## gas-phase dissociation Se(NEt2)(OH) → Se(NEt2) + OH
ωB97M-V//ωB97X-D3(BJ) results
remark: not checked against measurements
bond dissociation energy D_0: 2.56 eV

## gas-phase dissociation TeH(NHtBu) → TeH + NHtBu
r2SCAN-D4//ωB97X-D3(BJ) results
remark: not checked against measurements
bond dissociation energy D_0: 1.76 eV

## gas-phase dissociation SnCl2(OiPr) → SnCl2 + OiPr
CCSD(T)//ωB97X-D3(BJ) results
remark: not checked against measurements
bond dissociation energy D_0: 1.49 eV

## the gas-phase dissociation Mn(CF3)(CO)4 → Mn(CO)4 + CF3
B2GP-PLYP-D3(BJ)//ωB97X-D3(BJ) results
remark: not checked against measurements; a ground state's spin is unsure; spin-contaminated
bond dissociation energy D_0: 2.91 eV

## gas-phase dissociation Pt(CO)3(SMe2) → Pt(CO)3 + Me2S
r2SCAN-D4//ωB97X-D3(BJ) results
remark: not checked against measurements
bond dissociation energy D_0: 0.59 eV

## bond scission in a free GaCl2(NiPr2) molecule to form GaCl2 and NiPr2
ωB97M-V//ωB97X-D3(BJ) results
remark: not checked against measurements
bond dissociation energy D_0: 3.14 eV

## the gas-phase dissociation PtCpMe3 → PtCpMe2 + CH3
r2SCAN-D4//ωB97X-D3(BJ) results
remark: not checked against measurements
bond dissociation energy D_0: 2.06 eV